| Crystal | Space group | Method | Average Bader volume per K atom [Å3] | Average Bader volume per W atom [Å3] | Average Bader volume per As atom [Å3] |
|---|---|---|---|---|---|
| K6WAs4 | P63mc | r²SCAN+rVV10 | 23.6 | 19.7 | 47.1 |